Crystal & System & Method & Remark & min. harmonic freq. in the band [cm⁻¹] & Highest harmonic frequency in the band [cm⁻¹] \\
\hline
Q³ α-cristobalite SiO₂(101) surface (4.9 SiOH nm⁻²) & band of the umbrella of CH3 bonded to Si (2 modes per cell) at the reacting site after the step O-H* + SiMe3(OEt) → O-SiMe2(OEt)* + CH4, 1.6 nm² supercell & r2SCAN+rVV10 & such values missed their lab check in r2SCAN+rVV10; the product may have lower forms & 1275 & 1282 \\